Simulation summary

We ran PBE on the Hg-Pt-Bi compound HgPtBi in P4/nmm (at 1.5 GPa) and found that its calculated band-gap energy is 0.0 eV.
When scandium gallium aluminum oxide (ScGa2AlO6) in R3 is calculated with r²SCAN, the calculated band-gap energy is 4.5 eV.
We ran PBEsol on Fe5Co3PtNi in Amm2 (-2% biaxial strain in the (001) plane) and found that its distance from Fe to its farthest first-shell neighbor is 2.627 angstrom and its strain along the (001) plane normal is 3.072 %.
When the Ru-Ni compound Ru5Ni in P-6m2 is calculated with PET-OMat-S (machine-learned potential), the formation enthalpy is 0.0 eV per atom.
We ran HSE06@PBE on Br3Cl3Cs3KRb2 in Cmm2 (biaxial ε∥ = +2.4%, (010) plane) and found that its calculated band-gap energy is 5.2 eV.
When O2SbTl in P4mm is calculated with PBEsol+D3(BJ), the formation enthalpy is -1.1 eV per atom.
We ran PBEsol+U on PbSrHfTiO6 in F-43m and found that its electron effective mass is 0.67 mₑ.
We ran EAM (force field) on the Co-Pd compound CoPd3 in P4/mmm (at 16 GPa) and found that its atomic volume is 13 Å3/atom.
We ran PBEsol on Ta3WC4 in C2/c (+1.6% uniaxial strain along [100]) and found that its density of states within about 0.4 eV of the Fermi energy is 0.329 states/eV per atom.
Experiment gives ZnTe (F-43m) at ambient pressure an electronic permittivity of 7.4. Experiment gives ZnTe (cubic, F-43m) at ambient pressure a refractive index of 2.719 (at 2000 nm). We ran PBEsol on wurtzite ZnTe in P63mc (at 6 GPa) and found that its lowest zone-center optical phonon frequency (negative if imaginary) is 27.78 1/cm, its mean electronic dielectric constant ε∞ is 8.712 and its static refractive index n(0) averaged over directions is 2.952.
When lutetium indium gallium oxide (LuInGa2O6) in P-3m1 is calculated with PBE, the hole effective mass (harmonic mean over directions) is 2.225 mₑ.
When the Al-Cu compound Al2Cu in I4/mmm is calculated with SevenNet-l3i5 (machine-learned potential), the lowest zone-center optical phonon frequency (negative if imaginary) is 147.9 1/cm.
When cobalt palladium telluride (CoPdTe4) in P2/m (biaxial ε∥ = -2.4%, (001) plane) is calculated with r²SCAN, the density of states within about 0.2 eV of the Fermi energy is 0.337 states/eV per atom.
When AuTlS2 in P3m1 is calculated with r²SCAN, the density of states within about 0.2 eV of the Fermi energy is 0.323 states/eV per atom and the mean Fermi speed is 3.239 10⁵ m/s.
We ran PBE on the Ru-Cu-Al compound RuCuAl4 in I422 and found that its atomic volume is 15 Å3/atom.
We ran PET-OMAD-S (machine-learned potential) on sodium titanium tungsten oxide (Na2TiWO6) in R3 and found that its atomic volume is 11 Å3/atom.